Calculated properties

| Compound | Case | Theory | Remark | ΔΔE_ads vs. clean surface (positive = weaker binding) [eV] |
|---|---|---|---|---|
| Si$_2$H$_6$ adsorbed on Si-terminated Mo$_3$Si(110) precovered with 14.8 F per nm² | 1.35 nm² cell | rev-vdW-DF2 | this method missed its lab check on clean surfaces; the surface itself rearranges; the layer rearranges into a lower form than its reference; it may split as it lands; an adsorbate has partly split; may include a further rebuilding of the surface; it binds differently on the clean surface | 1.42 |
| SiH$_3$SiHSiH$_3$* on iPr-amd-precovered Si-terminated CoSi$_2$(111) (1.3 iPr-amd per nm²) | 1.49 nm² cell, iPr-amd: N,N'-diisopropylacetamidinate | rev-vdW-DF2 | this method missed its lab check on clean surfaces; an adsorbed state may be short-lived; a bond is so stretched that an adsorbate may be little more than its pieces; the clean surface was searched harder than the layer; the clean surface's cell may differ in width | 0.75 |
| SiH$_3$SiHSiH$_3$ adsorbed on a Ni/Si-terminated NiSi(111) slab already carrying 1.9 dmap per nm² | 1.54 nm² cell, dmap: 1-dimethylamino-2-propoxide | rev-vdW-DF2 | this method missed its lab check on clean surfaces; the layer has a lower arrangement that the search missed; the clean surface's cell may differ in width | 0.34 |
| CH$_2$ adsorbed on the (111) surface of rhodium precovered with 1.3 hfac per nm² | 1.57 nm² cell, hfac: hexafluoroacetylacetonate | rev-vdW-DF2 | this method missed its lab check on clean surfaces; the clean surface's cell may differ in width | -0.01 |
| CHOH(ad) on an Ir(211) slab preloaded with 1.6 C5H4Et groups per nm² | 1.82 nm² cell | optB88-vdW//rev-vdW-DF2 | the same calculation in rev-vdW-DF2 missed its lab check on clean surfaces; the clean surface's cell may differ in width | -0.05 |
| MoOCl$_3$ on the (110) surface of molybdenum precovered with 10.7 silicon atoms per nm² | 1.12 nm² cell | r2SCAN+rVV10//rev-vdW-DF2 | the same calculation in rev-vdW-DF2 missed its lab check on clean surfaces; the surface itself rearranges; an adsorbed state may be short-lived; it may split as it lands | 3.01 |
| COOH* on dmbd-precovered Ru(0001) (1.3 dmbd/nm²) | 1.59 nm² cell, dmbd: 2,3-dimethylbutadiene | optB88-vdW//rev-vdW-DF2 | the same calculation in rev-vdW-DF2 missed its lab check on clean surfaces; the clean surface's cell may differ in width | -0.22 |
| SiH$_3$SiH$_2$SiH$_2$ adsorbate on Co/Si-terminated CoSi(100) with a preadsorbed iPr-amd density of 1.3 nm⁻² | 1.56 nm² cell, iPr-amd: N,N'-diisopropylacetamidinate | rev-vdW-DF2 | this method missed its lab check on clean surfaces; an adsorbate has partly split; an adsorbed state may be short-lived; the clean surface was searched harder than the layer; the clean surface's cell may differ in width | 0.66 |
| SiH2I2 adsorbed on Si-terminated C54-TiSi2(111) precovered with 3.9 (Cp) per nm² | 1.82 nm² cell | r2SCAN+rVV10//rev-vdW-DF2 | the same calculation in rev-vdW-DF2 missed its lab check on clean surfaces; an adsorbed state may be short-lived; it may split as it lands; a pose with a barely broken bond is lower; the layer has a lower arrangement that the search missed; the clean surface's cell may differ in width; it binds differently on the clean surface | 0.00 |